DFT results

Calculations on chalcopyrite ZnSiP₂ (I4̄2d) with the RPA on a second structure type (on r2SCAN's orbitals) yield a RPA total energy of the α-NaFeO₂-type polymorph relative to this structure of 427 meV per atom and an absolute RPA energy difference from the α-NaFeO₂-type structure of 427 meV per atom. Calculations on antifluorite Rb₂Te with r2SCAN+rVV10 yield a bulk modulus B of 13 GPa. With r2SCAN+U, we obtain for ZnMn₁₁O₁₆ (zinc manganese oxide) (C222) (remark: the magnetic order is undecided) a maximum local magnetic moment of 4.04 Bohr magnetons, a magnetisation μ0M of 0.19 T and an energy change from FM to the most stable non-FM ordering of -44 meV per magnetic atom. With r2SCAN+rVV10, we obtain for Sr₂P₂S₆ (P2₁/c) a net magnetic moment μ of 0.00 μ_B/atom. Calculations on a (001) slab of Ti₄PdZn intermetallic (P4/mmm) with r²SCAN yield an E_surf of 1.85 J m-2. With r²SCAN, we obtain for Mn7Fe (Fm-3m) a net magnetic moment μ of 1.37 μ_B/atom. Calculations on Ra₂HBr₂F (P4/nmm) with HSE06 yield a computed direct band gap of 4.94 eV. With r²SCAN, we obtain for Ni₃InN (nickel indium nitride) (Pm3̄m) an atomic volume of 11.3 Å3/atom. Calculations on Ca₃FeO₆ (calcium iron oxide) (R3̄) with r2SCANh yield a crystallographic density Dx of 3.45 g/cm³ and an E_hull (compound itself excluded from the hull) of 151 meV per atom. With revTPSS, we obtain for Fe₅B₂ (iron boride) (Cmmm) a crystallographic density Dx of 7.67 g/cm³ and a total density of states (TDOS) at EF of 0.51 per eV per atom. With r²SCAN, we obtain for Sm₄Pt₃Zn intermetallic (Pmm2) an E_form of -1.08 eV atom⁻¹. With r²SCAN, we obtain for a (210) slab of Sc₂Pt intermetallic (Pnma) an E_surf of 1.49 J m-2.